1. silicon-I, (Zn_Si–C_Si) defect complex, charge 0, spin 1, about C3v symmetry, nucleus: Si with 4 Si at 2.36 Å, 5.95 Å from the atom with the most spin, mean of 6 alike: DD-PBE0 on HSE06 geometries net spin on the atom (in its Voronoi cell) 0.016 electrons
2. monoclinic HfO2 (P21/c), interstitial Ti, charge +3, spin 1/2, about C1 symmetry, nucleus: Ti with 6 O at 1.89 to 2.67 Å and 2 Hf at 2.57 to 2.69 Å, part of the defect and with the most spin: r²SCAN on HSE06 geometries net spin on the atom (in its Voronoi cell) 0.701 electrons
3. 4H-silicon carbide (P6₃mc), (V_C–F_C) defect complex, 4H polytype, charge 0, spin 1/2, on the quasi-cubic site of C and the quasi-cubic site of C, about C1 symmetry, nucleus: F with 2 Si at 1.80 to 1.86 Å, part of the defect, 2.57 Å from the atom with the most spin: r²SCAN on HSE06 geometries net spin on the atom (in its Voronoi cell) 0.098 electrons